Within PBEsol+SOC, UFe4Si4 in I4/m (remark: not the ground state) is found to have a DOS within ~0.2 eV of EF of 1.278 states/eV per atom, a maximum local spin moment of 1.049 μ_B and a highest atom-resolved orbital moment mL in absolute value of 0.873 μ_B. vanadium antimonide (V3Sb) in Pm-3n, cubic (on the lattice of Nb3Sb) was studied in PBEsol, where its DOS within ~0.2 eV of EF equals 0.883 states/eV per atom. Within PBEsol, chromium silicide (CrSi) in Pm-3m, cubic is found to have a DOS within ~0.2 eV of EF of 1.154 states/eV per atom, an average Fermi velocity of 3.486 10⁵ m/s, a spin polarization near EF of -11.24 % and a maximum local spin moment of 0.864 μ_B. Sb3Te4 in R-3m, rhombohedral (on the lattice of Sb3Se4) was studied in mBEEF, where its DOS within ~0.2 eV of EF equals 0.488 states/eV per atom. Within HSE06, intermetallic MoRh3Al2 in P4/mmm, tetragonal (+1.5% uniaxial strain along [001]) (remark: doubtful: the average over energy may be far from the value at the Fermi level itself, and can even change the other way) is found to have a DOS within ~0.2 eV of EF of 0.206 states/eV per atom. intermetallic TaZnAl2 in I4/mmm, tetragonal was studied in HSE06, where its DOS within ~0.2 eV of EF equals 0.300 states/eV per atom, its average Fermi velocity equals 6.358 10⁵ m/s, its VRH shear modulus G equals 96.82 GPa, its isotropic Young's modulus in the Voigt–Reuss–Hill (VRH) scheme equals 235.6 GPa, its elastic tensor component C11 equals 218.5 GPa and its elastic tensor component C12 equals 136.3 GPa. Within vdW-DF2, cesium rubidium rhodium oxide (CsRb2RhO4) in I-4m2, tetragonal is found to have a DOS within ~0.2 eV of EF of 0.568 states/eV per atom, a spin polarization near EF of 93.80 % and a maximum local spin moment of 0.894 μ_B. Within rev-vdW-DF2, Hf3AuN in Pm-3m (+2% biaxial strain in the (110) plane) is found to have a DOS within ~0.2 eV of EF of 0.568 states/eV per atom. intermetallic CrIr7 in Fm-3m, cubic (+1.5% biaxial strain in the (111) plane) was studied in LDA, where its DOS within ~0.2 eV of EF equals 0.908 states/eV per atom, its spin polarization near EF equals 11.46 % and its maximum local spin moment equals 1.372 μ_B. intermetallic EuAu3Ga in I4mm, tetragonal was studied in PBEsol, where its DOS within ~0.2 eV of EF equals 1.303 states/eV per atom, its spin polarization near EF equals 69.25 % and its maximum local spin moment equals 6.518 μ_B. Within WC, Ti2ZnGa in P4/mmm (+3.6% biaxial strain in the (001) plane, other dimensions held) is found to have a DOS within ~0.2 eV of EF of 0.967 states/eV per atom. Within HSE06, intermetallic MoPd8 in I4/mmm, tetragonal (+1.5% biaxial strain in the (001) plane, other dimensions held) (remark: doubtful: the average over energy may be far from the value at the Fermi level itself, and can even change the other way) is found to have a DOS within ~0.2 eV of EF of 0.490 states/eV per atom.